RPBE + defect scattering theory predicts that the complex formed by the N interstitial and an Al vacancy defect in niobium trialuminide (Al₃Nb) (space group I4/mmm, No. 139) (vacancy on the 4d Al site, D022 structure) (remark: not checked against measurements; only the initial slope, as a whole at.% may add far less) has a direction-averaged residual resistivity per atomic percent in the dilute limit of 229 μΩ cm per at.%.
ωB97M-V/SMD//B3LYP-D4 gives intermediate 2 for water attack cleaving the Si–N bond of SiF₃–NHSiF₃, a cluster model of silicon nitride, in aqueous solution (3 further explicit waters, in pure water, associative path; at this point: adduct) a bond order (Wiberg) of the Si–N linkage to the departing fragment of 0.70, an IAO charge on the central Si atom of 1.99 e, a leaving-nitrogen IAO charge of -1.22 e and a bond order (Wiberg) of the new Si–O linkage of 0.67.
transition-state theory on HSE06-D3(BJ)//r2SCAN+rVV10 gives the etch step (*Ge)2(*GeH)Ge(OH) + HF(g) + HF(g) → (*Ge)2(*GeH)GeF + HF(g) + H2O(g) (HF replacing OH, with a second HF as the proton's relay) on Ge(100)-(2×1) fully covered by OH–Ge–Ge–H dimers, all oriented the same way within the row (at the Ge that starts bonded to O at 1.80, Ge at 2.44, Ge at 2.45 and Ge at 2.52 Å, whose 1.80 Å bond breaks, 1.28 nm² cell) (remark: r2SCAN+rVV10 missed its lab check on barriers; the products lie above the transition state) a log10 of the rate constant in s⁻¹ for passage from the adsorbed state through the TS at 25 °C of 0.4, a log10 of the rate constant in s⁻¹ for passage from the adsorbed state through the TS at 250 °C of 5.9 and a log10 of the rate constant in s⁻¹ for passage from the adsorbed state through the TS at 600 °C of 8.9.
rev-vdW-DF2//r2SCAN+rVV10 predicts that the reaction SbCl3(g) → SbCl2* + Cl* (dissociative adsorption; SbCl2 goes to the Si rest atom and Cl to the Si adatom) at an adatom and the nearest rest atom (bare Si and bare Si) on clean adatom-covered Si(111)-(2×2) surface (1.54 nm² cell) (remark: r2SCAN+rVV10 missed its lab check on barriers) has a barrier height referenced to the adsorbed state of -0.04 eV, a ΔETS with reactants at infinite separation as reference of -0.85 eV and an overall activation energy, largest rise from any state to a later one of 0.00 eV.
r2SCAN gives a Zn atom (bonded to 3 O; to 4 O without the defect; 1.80 Å from the defect) at an O vacancy (charge 0; the missing O was bonded to 1 In, 2 Ga and 1 Zn; nearest metals Ga at 1.5 Å, Zn at 1.8 Å, In at 2.3 Å, Ga at 2.8 Å and Zn at 3.1 Å) in amorphous In-Ga-Zn-O (In:Ga:Zn = 1:4:1) (remark: not checked against measurements; a learned potential made the glass; with the core hole its sign may differ) an initial-state ΔBE(Zn 1s) vs. the Zn mean in the defect-free film of 0.15 eV and a Zn 1s BE shift (initial state only, same atom, defective minus pristine) of 0.53 eV.
HSE06 predicts that an O vacancy with 2 N in place of 2 O beside it near the interface of amorphous La2O3 on amorphous SiO2 (1.8 Å into the amorphous La2O3 from interface 1) (remark: one site in one model; a metastable level; the glass itself may hold the carrier; the defect moves or rebonds away from this site; includes a wider rearrangement of the stack; this method missed its lab check) has a Fermi level above the amorphous La₂O₃ VBM at which charge states 0 and -1 have equal formation energy of 4.50 eV.
HSE06-D3(BJ)//r2SCAN+rVV10 with a ωB97M-V cluster correction predicts that the etch step (*NH)Si(CH3)3 + H2O(g) → *NH2 + Si(CH3)3(OH)(g) (H2O breaking the last Si-N back bond) on α-cristobalite SiO₂(101) slab terminated by 4.9 single Si–OH groups per nm² of surface (1.63 nm² cell) (remark: r2SCAN+rVV10 missed its lab check on barriers; a lower path may exist) has an E_act (adsorbed reactants → TS) of 1.22 eV, a saddle-point energy relative to the separated-reactant asymptote of 0.56 eV and a transition-state energy relative to the adsorbed products of 1.11 eV.
PBEsol + Kubo-Greenwood gives amorphous-phase Ru₂₄W₃₆N₄₀ (melt-quenched, atoms at rest) (remark: the same calculation in r2SCAN missed its lab check on glasses; a learned potential made the glass) a residual resistivity of 225 μΩ cm.